rhombohedral AgBiSe2 (R-3m) was studied in r²SCAN, where its frequency of the strongest Raman-active phonon equals 156 1/cm, its area fraction of the most intense Raman line in per cent equals 57, its scattering efficiency of the strongest Raman line equals 63000 ×10⁻⁹ per cm per sr, its Raman efficiency summed over all modes equals 110000 ×10⁻⁹ per cm per sr and its average high-frequency dielectric constant ε∞ equals 18.68.